scheelite-type strontium molybdate in I4_1/a by r²SCAN -> surface energy γ of the (001) face with its energetically favored termination 0.523 J/m²
GaMg2AgS4(102) slab in I-42m by r²SCAN -> surface formation energy 0.6 J/m²
Y3Si6N11(110) slab in P4bm by r²SCAN (remark: a learned potential puts a cut that couldn't be used 0.46 J/m² lower) -> CBM depth below vacuum (semi-local functional) 0.36 eV, VBM depth below vacuum (semi-local functional) 3.89 eV
CuGa5Se8 in C2 by r²SCAN+rVV10 -> bulk modulus B_0 48 GPa
Y2BC2 in I4/mmm by r²SCAN+rVV10 -> V/N 14 Å³ per atom
FeMn3(110) slab in Pmmm by r²SCAN -> vacuum work function 4.5 eV
Ba8SrAg6 in R-3 by r²SCAN (remark: the magnetic order is undecided) -> largest atomic magnetic moment 0.03 μB, magnetic polarization J 0.02 T, abs((N_↑ − N_↓)/(N_↑ + N_↓)) at E_F 6 %
CuPtNa in Imma by r²SCAN+rVV10 -> calculated E_gap 0.0 eV
Bi2Ca4O9 in P-3c1 by r²SCAN -> r2SCAN high-frequency relative permittivity 4.05
Cd5OS4 in I-4m2, atoms: as cut by G0W0@r²SCAN -> calculated fundamental band gap from G₀W₀ 1.93 eV
GeIr2O6 in C2/m by HSE06 -> calculated smallest direct gap 0.98 eV
SnCoY in Pnma by r²SCAN+rVV10 -> theoretical density 7.10 g/cm3, energy above the convex hull of competing phases 70 meV/atom, cohesive energy 4.79 eV/atom, total DOS at the Fermi energy 0.55 per eV per atom